{"compound": "GeSiCSn", "space_group": "No. 25", "method": "AM05", "density of states within about 0.4 eV of the Fermi energy [states/eV per atom]": 0.164}
{"compound": "Fe₃Ga₂", "space_group": "No. 166", "system": "mercury substituting for gallium, 1 out of 14", "method": "TM", "remark": "doubtful: it includes the strain energy of another functional's geometry", "substitution energy [eV]": 1.74}
{"compound": "HfSnS₂Te₂", "space_group": "No. 164", "method": "optB88-vdW", "density of states within about 0.4 eV of the Fermi energy [states/eV per atom]": 0.251}
{"compound": "TiTaNb", "space_group": "No. 107", "system": "(100)-oriented surface, slab thickness = 8.2 Å", "method": "r²SCAN", "density of states within about 0.2 eV of the Fermi energy [states/eV per atom]": 1.151}
{"compound": "Fe₅Co", "space_group": "No. 164", "system": "zinc substituting for iron (site 2 of 5), Zn doping level: 10%", "method": "OFR2", "spin polarization near the Fermi level [%]": -61.13, "net μ_spin per cell [Bohr magnetons]": 26.74, "largest on-site spin moment [Bohr magnetons]": 2.656}
{"compound": "Ge", "space_group": "No. 136", "system": "neutral single vacancy (site 1 of 2), 48 atoms/cell", "method": "r²SCAN", "remark": "doubtful", "net μ_spin per cell [Bohr magnetons]": 0.250, "largest on-site spin moment [Bohr magnetons]": 0.018}
{"compound": "CaPdPtAu₄", "space_group": "No. 119", "method": "WC", "remark": "doubtful: it includes the strain energy of another functional's geometry", "CaPd₂Au₄–CaPt₂Au₄ mixing energy (I4/mmm endmembers as reference) [meV atom⁻¹]": -1.360}
{"compound": "AgGaBr₂I₂", "space_group": "No. 1", "system": "neutral helium interstitial, 30 atoms/cell", "method": "HISS", "calculated max. energy gap near EF [eV]": 4.181, "calculated HOMO-LUMO gap [eV]": 4.181}
{"compound": "KNa₄I₅", "space_group": "No. 71", "system": "(100)-oriented surface, slab thickness = 6.9 Å", "method": "GGA-PBEsol", "CBM depth below vacuum [eV]": 2.37}
{"compound": "BaRh4Sn6", "space_group": "I-42m", "system": "(001) surface, 4.8 Å film", "method": "r2SCAN+SOC", "electron work function [eV]": 4.59}
{"compound": "NaGdSe₂", "space_group": "No. 166", "system": "(112̄0)-oriented surface, slab thickness = 4.1 Å", "method": "r²SCAN", "E_vac − E_VBM [eV]": 5.62}
{"compound": "CrP", "space_group": "No. 187", "system": "sulfur substituting for phosphorus, S doping level: 25%", "method": "GGA-PBEsol", "density of states within about 0.4 eV of the Fermi energy [states/eV per atom]": 0.573}
{"compound": "Ba₂AgB₂O₆", "space_group": "No. 12", "system": "silicon substituting for boron, 1 out of 6", "method": "r²SCAN", "substitution energy [eV]": -0.19}
{"compound": "Zn₅S₂SeTe₂", "space_group": "No. 160", "method": "HSE", "calculated max. energy gap near EF [eV]": 1.343, "calculated HOMO-LUMO gap [eV]": 1.343}
{"compound": "Nb₃Mn₈Si", "space_group": "No. 156", "system": "neutral niobium vacancy (next to 12 Mn and 4 Nb), 36 atoms/cell", "method": "optPBE-vdW", "remark": "doubtful", "density of states within about 0.4 eV of the Fermi energy [states/eV per atom]": 1.337, "spin polarization near the Fermi level [%]": 5.45, "net μ_spin per cell [Bohr magnetons]": 3.333, "largest on-site spin moment [Bohr magnetons]": 1.344}
{"compound": "Mg₂Pb₂SnS₅", "space_group": "No. 160", "method": "r2SCAN+rVV10+SOC", "remark": "doubtful: it includes the strain energy of another functional's geometry", "formation energy [eV/atom]": -0.98}
{"compound": "MgP₂", "space_group": "No. 64", "system": "tin substituting for phosphorus (4-fold site), 1 out of 24", "method": "r²SCAN", "lattice constant a [angstrom]": 7.467, "b lattice parameter [angstrom]": 8.410, "c-axis lattice parameter [angstrom]": 11.00, "doped-site bond distance d_avg, averaged over the 2 nearest neighbours [angstrom]": 2.514, "relative change in mean atomic volume [%]": 2.230}
{"compound": "TiB", "space_group": "Pnma", "system": "(110) surface, 6.8 Å film", "method": "MVS", "electron work function [eV]": 3.87}
{"compound": "SrMg2Y", "space_group": "P4/mmm", "system": "neutral Sr vacancy, 32-atom cell", "method": "r²SCAN", "density of states within about 0.4 eV of the Fermi energy [states/eV per atom]": 0.904}
{"compound": "Hf₄FePt", "space_group": "No. 124", "system": "neutral platinum vacancy, 24 atoms/cell", "method": "vdW-DF2", "density of states within about 0.4 eV of the Fermi energy [states/eV per atom]": 1.150}
{"compound": "HfMnPd₁₄", "space_group": "No. 123", "system": "neutral hafnium-on-palladium antisite (site 2 of 5), 32 atoms/cell", "method": "r²SCAN", "spin polarization near the Fermi level [%]": -6.49, "net μ_spin per cell [Bohr magnetons]": 9.453, "largest on-site spin moment [Bohr magnetons]": 4.104}
{"compound": "MgPd₈", "space_group": "No. 139", "system": "(100)-oriented surface, slab thickness = 8.3 Å", "method": "r²SCAN", "electron work function [eV]": 4.59}
{"compound": "Au₂HgSiSTe₂Se", "space_group": "No. 8", "method": "optPBE-vdW", "formation energy [eV/atom]": -0.10}
{"compound": "NbSe₂", "space_group": "No. 194", "system": "titanium substituting for niobium (site 2 of 2), Ti doping level: 8.33%", "method": "r2SCAN+rVV10", "density of states within about 0.4 eV of the Fermi energy [states/eV per atom]": 0.456, "spin polarization near the Fermi level [%]": -3.13, "net μ_spin per cell [Bohr magnetons]": 4.667, "largest on-site spin moment [Bohr magnetons]": 0.590}